Simulation summary

compound, space group, system, theory, calculated Eg^dir [eV], lab value
Al2PSb(010), No. 26, t_film = 14.2 Å, DFT-PBEsol, 0.449, -
CaSn2Br6, No. 12, "ultrathin sheet, 2L", hybrid DFT (HSE06), 3.366, -
stannite Ag2CdGeSe4(100), -, t_film = 11.7 Å, hybrid DFT (HSE06), 1.634, -
La2LuScO6, No. 187, -, hybrid DFT (HSE06), 5.013, -
K3H2F(100), No. 71, t_film = 7.7 Å, HISS, 4.095, -
Al6PAs5(100), No. 5, t_film = 17.9 Å, DFT (LDA), 0.923, -
BaAg2SiSe2Te2(100), No. 5, t_film = 7.3 Å, TASK, 2.675, -
brookite titanium(IV) oxide(010), No. 61, t_film = 4.6 Å, DFT (r2SCAN), 3.829, "bulk TiO2 (brookite, Pbca): band gap 3.0 eV"